## InBiS, Se substituting for S in a sheet, 1 in 12
PBEsol results
substitution energy: 0.09 eV

## MnCr2TiSe6 in R3, rhombohedral
PBEsol+DMFT results
highest long-lived on-site d-electron moment in the paramagnetic (PM) phase: 4.608 μB
largest equal-time local magnetic moment of any d shell: 4.654 μB

## CaCu2Al2 in P4/nmm, tetragonal, neutral V_{Al} (5-fold site), vs. pure elements, 30 atoms/cell
PET-MAD-S 1.6 (machine-learned potential) results
ΔE_f: 1.31 eV

## (11-20)-oriented SrNiCu2 surface in R-3m, rhombohedral, 8.2 Å thick film
HSE06 results
calculated band gap: 0.00 eV

## AgCu3, (110) film, approximately 8 Å thick, {100} in cubic notation, with platinum replacing the outermost silver
rev-vdW-DF2 results
work function Φ: 5.22 eV

## TiCoPtGa, (100) film, about 10 Å thick, with In for the outermost Ga
HISS results
mean density of states in a window of roughly ±0.2 eV centred on E_F: 0.451 states/eV per atom

## BaSr2Zn in P4/mmm
PBEsol results
elastic stiffness coefficient c13: 8.62 GPa
elastic stiffness coefficient c33: 26.66 GPa
elastic stiffness coefficient c44: 10.89 GPa
Hill-averaged Poisson ratio: 0.213
polycrystalline longitudinal sound velocity: 2.816 km/s
isotropic aggregate V_S: 1.700 km/s

## ordered CdSe0.75Te0.25 in Pm, monoclinic, As_{Se} (site 3 of 3), site fraction 1/12
LDA results
remark: doubtful: it includes the strain energy of another functional's geometry
substitution energy: 1.80 eV

## (11-20)-oriented RbLi2AcBi2 surface in P-3m1, trigonal, 4.9 Å thick film
HSE03 results
calculated band gap: 1.02 eV

## PtAg3 in C2/m, monoclinic
HSE06 results
mean density of states in a window of roughly ±0.2 eV centred on E_F: 0.271 states/eV per atom
mean magnitude of the group velocity on the Fermi surface: 10.59 10⁵ m/s

## Fe5CoPt2 in I4/mmm, tetragonal, neutral V_{Co}, vs. pure elements, 32 atoms/cell
PBEsol results
ΔE_f: 1.80 eV

## Ca2MgPt4Sn3 in P-4m2, tetragonal
r²SCAN results
mean density of states in a window of roughly ±0.4 eV centred on E_F: 0.483 states/eV per atom

## SrNiGe3 in I4mm
PBEsol results
mean density of states in a window of roughly ±0.4 eV centred on E_F: 0.330 states/eV per atom

## NaLuPo2 in R-3m, rhombohedral
HSE06 results
formation energy per atom: -1.22 eV/atom

## (010)-oriented InGa3PAs3 surface in P1, triclinic, 4.0 Å thick film
r²SCAN+D3(BJ)-ATM results
surface energy per unit area: 0.64 J m⁻²

## Sr2Au3Bi in Fmmm, orthorhombic, neutral V_{Bi}, supercell of 36 atoms
BEEF-vdW results
mean density of states in a window of roughly ±0.4 eV centred on E_F: 0.393 states/eV per atom

## Al5PAs2Sb2 in R3m, rhombohedral, neutral Cu_{i}, supercell of 40 atoms
EV93 results
remark: doubtful: the moment doesn't fit the electron count, so bands are partly filled on this k-mesh
total magnetization of the cell: 0.564 μB
maximum local spin moment: 0.052 μB

## Ta2Mo3 in R-3m, rhombohedral
PBEsol results
remark: without LO-TO splitting
highest phonon wavenumber at q = 0 (without LO–TO splitting): 242 cm^-1

## CoNi4 in I4/m, (110) surface, 11.6 Å film
TM results
work function Φ: 4.49 eV

## (001)-oriented rock-salt GaTe surface in Fm-3m, cubic, 11.6 Å thick film
LDA results
remark: doubtful: it includes the strain energy of another functional's geometry
surface energy per unit area: 0.43 J m⁻²

## Ca2ZrPd9 in P4/mmm, tetragonal
HSE06 results
mean density of states in a window of roughly ±0.4 eV centred on E_F: 0.315 states/eV per atom

## (100)-oriented Co3Pt4Ni surface in I4/mmm, tetragonal, 9.4 Å thick film
HISS results
mean density of states in a window of roughly ±0.2 eV centred on E_F: 0.244 states/eV per atom
spin polarisation in the vicinity of the Fermi level: -16.79 %
maximum local spin moment: 2.754 μB

## Y5PdTe4, (110) film, about 13 Å thick (on the ordered crystal's own axes)
SG4 results
mean density of states in a window of roughly ±0.2 eV centred on E_F: 0.759 states/eV per atom

## Mg3La4 in P2/m, monoclinic, neutral V_{La} (14-fold site), Mg-rich limit, 28-atom supercell
PET-OMAD-S (machine-learned potential) results
ΔE_f: 0.66 eV

## Mg2Pd3As2 in C2/m, monoclinic
MACE-MPA-0 (machine-learned potential) results
remark: doubtful: it relaxed to a cell whose proportions differ from the given one's by over 8%; without LO-TO splitting
highest phonon wavenumber at q = 0 (without LO–TO splitting): 228 cm^-1

## Hf2Zr3C2N3 in I4/mmm, (110) surface, 4.6 Å film
PBEsol results
work function Φ: 2.57 eV

## Sn3PtS6Te2 in Cm, monoclinic, neutral V_{S} (site 1 of 4), supercell of 24 atoms
BLYP results
calculated gap between the highest occupied and lowest unoccupied levels: 0.104 eV

## V4NiPd2 in Cmmm, orthorhombic
r²SCAN results
cell volume per atom: 13.5 Å3/atom

## MgAu2F8 in P21/c
r²SCAN results
lattice parameter a: 5.494 Å
b-axis length: 5.543 Å
c-axis length: 10.70 Å

## (110)-oriented NiCuTe surface in F-43m, cubic, 6.1 Å thick film
r²SCAN results
mean density of states in a window of roughly ±0.2 eV centred on E_F: 0.721 states/eV per atom

## orthorhombic Cu2GeSe3 in Imm2, orthorhombic, Sn_{Se} (next to 2 Cu and 2 Ge), site fraction 1/15
HSE06 results
substitution energy: 1.22 eV

## (001)-oriented LiCaSb surface in Pnma, orthorhombic, 12.3 Å thick film
PBEsol results
average nearest-neighbor distance ⟨d_NN⟩: 2.864 Å
slab thickness d between the centres of the outermost atoms: 11.00 Å
minimum interatomic distance: 2.714 Å